formula	symmetry	system	theory	result
Sr2Rh4NiSb3	P-4m2	neutral Sr-on-Rh antisite (site 3 of 3), 30-atom cell	r2SCAN	density of states within about 0.4 eV of the Fermi energy 0.689 states/eV per atom; degree of spin polarisation around E_F -12.25 %; largest atomic spin magnetic moment 0.399 Bohr magnetons
Zr5Co2Ga	No. 140	Cd at the Ga position, 1 in 4	r2SCAN	density of states within about 0.4 eV of the Fermi energy 1.040 states/eV per atom